r2SCAN gives Ba<sub>3</sub>SrMg<sub>4</sub>F<sub>16</sub> (space group No. 8) a theoretical density of 4.39 g/cm3, an energy relative to the most stable decomposition products of 14 meV/atom and an E<sub>coh</sub> per atom of 5.21 eV per atom.